First-principles data

Calculations on ordered InGa0.5Al0.5O3 in R3 with SevenNet-0 (machine-learned potential) yield a bulk modulus K of 156 GPa.

With DFT-LDA, we obtain for ordered W0.5Mo0.5Ge0.5Si1.5 in P4mm ((001) biaxial strain, ε = +2.4%) a density of states within about 0.4 eV of the Fermi energy of 0.132 states/eV per atom, an E(ε) − E(0) of 23.12 meV per atom and an average in-plane stress (tensile positive) of 10.97 GPa.

Calculations on Hf2ZrSiO8 in P2 with r2SCAN meta-GGA (remark: doubtful) yield an orientationally averaged effective hole mass (harmonic average) of 3.074 mₑ.

Calculations on rocksalt AlN ((001) biaxial strain, ε = -3%) with DFT (PBE) yield an E(ε) − E(0) of 24.73 meV per atom and an average in-plane stress (tensile positive) of -16.61 GPa.

With DFT (PBE), we obtain for ordered Ta0.75Nb0.25N in P3m1 a formation energy of -0.78 eV per atom.

With PET-OMat-S (machine-learned potential), we obtain for YAl4BN6 in P3m1 (at 12 GPa) a volume per atom of 10.4 A^3/atom.

With DFT-LDA, we obtain for indium gallium nitride (In2Ga5N7) in I-4m2 a theoretical VBM–CBM gap of 0.89 eV.

Calculations on lithium scandium iron oxide (LiScFe2O4) in P4/mmm with DFT (PBE) yield a volume per atom of 10.2 A^3/atom.

With r2SCAN meta-GGA, we obtain for Mo3WSi8 in Immm (+0.5% biaxial strain in the (010) plane) a volume per atom of 13.5 A^3/atom.

Calculations on c-BN (uniaxially strained by +2.4% along [110]) with DFT (PBE) yield an εs of 7.1. As measured, unstrained BN (cubic, F-43m) has a static permittivity of 7.1 (300 K, IR reflectivity).

With B3PW91, we obtain for ordered Ge0.125Si0.875 in Pm (uniaxially strained by +1.2% along [001]) a theoretical VBM–CBM gap of 1.32 eV.

With r2SCAN meta-GGA, we obtain for ordered LiTa0.5Nb0.5O3 in R-3 (external pressure of 5 GPa) a me* of 0.66 mₑ.